DFT results

| crystal | space group | functional | change in cohesive energy on going from DFT to diffusion QMC [eV/atom] |
|---|---|---|---|
| monoclinic Ba1 I4 Sr1 | P2_1/m, monoclinic | diffusion Monte Carlo on cohesion (with LDA's fixed nodes, against r²SCAN) | 0.18 |
| trigonal Ca1 Cl2 F12 | P-3, trigonal | diffusion Monte Carlo on cohesion (with LDA's fixed nodes, against r²SCAN) | -0.31 |
| rhombohedral Br2 Mg2 Se1 | R-3m, rhombohedral | diffusion Monte Carlo on cohesion (with LDA's fixed nodes, against r²SCAN+rVV10) | -0.10 |
| tetragonal Al2 C1 O1 | I-42d, tetragonal | diffusion Monte Carlo on cohesion (with LDA's fixed nodes, against r²SCAN) | -0.05 |
| rhombohedral As2 Ca3 | R-3c, rhombohedral | diffusion Monte Carlo on cohesion (with LDA's fixed nodes, against r²SCAN) | -0.24 |
| orthorhombic H2 I1 Rb1 Se1 | Pmma, orthorhombic | diffusion Monte Carlo on cohesion (with LDA's fixed nodes, against r²SCAN+rVV10) | -0.01 |
| tetragonal Ba1 O4 S1 | P4/nmm, tetragonal | diffusion Monte Carlo on cohesion (with LDA's fixed nodes, against r²SCAN+rVV10) | -0.15 |
| Y2ZrO5 | Pnma | diffusion Monte Carlo on cohesion (with LDA's fixed nodes, against r²SCAN) | 0.15 |
| orthorhombic I2 O1 Si1 | Pna2_1, orthorhombic | diffusion Monte Carlo on cohesion (with LDA's fixed nodes, against r²SCAN) | 0.08 |
| cubic Ba8 Br3 I1 Na4 O24 | Pm-3m, cubic | diffusion Monte Carlo on cohesion (with LDA's fixed nodes, against r²SCAN) | -0.15 |
| hexagonal Cs9 I11 Mg1 | P6_3, hexagonal | diffusion Monte Carlo on cohesion (with LDA's fixed nodes, against r²SCAN) | 0.12 |
| chalcopyrite BeSiAs2 | - | diffusion Monte Carlo on cohesion (with LDA's fixed nodes, against r²SCAN+rVV10) | -0.24 |
| cristobalite-type BPO4 | I-4, tetragonal | diffusion Monte Carlo on cohesion (with LDA's fixed nodes, against r²SCAN) | -0.01 |
| magnesite (MgCO3) | - | diffusion Monte Carlo on cohesion (with LDA's fixed nodes, against r²SCAN+rVV10) | -0.15 |
| rhombohedral Ba2 Ca1 I12 Rb6 | R-3, rhombohedral | diffusion Monte Carlo on cohesion (with LDA's fixed nodes, against r²SCAN) | 0.08 |
| rhombohedral Sc2 Te3 | R-3c, rhombohedral | diffusion Monte Carlo on cohesion (with LDA's fixed nodes, against r²SCAN+rVV10) | -0.28 |
| α-B6O | - | diffusion Monte Carlo on cohesion (with LDA's fixed nodes, against r²SCAN) | -0.16 |
| tetragonal Be7 C2 N2 | P-4m2, tetragonal | diffusion Monte Carlo on cohesion (with LDA's fixed nodes, against r²SCAN) | -0.25 |